DFT results

Crystal  Symmetry  Theory  Result
TaLuN2O  Pmc2_1, no. 26  MACE-MPA-0 (machine-learned potential)  ΔEf -2.02 eV atom⁻¹
CuGePSe  R3m, no. 160  WC  N(E) within ~0.2 eV of EF 0.178 states/eV per atom; average vF 4.099 10⁵ m/s
CaBa4O5  I4/m, no. 87  GGA-PBEsol  bulk modulus B 78 GPa
AlFe3V2  P4/mmm, no. 123  PET-OMat-S (machine-learned potential)  c44 98.54 GPa; Poisson's ratio (Voigt–Reuss–Hill average) 0.287; longitudinal wave speed cL in a polycrystal 6.653 km/s; aggregate shear-wave velocity VS 3.635 km/s; ΘD (elastic) 530.5 K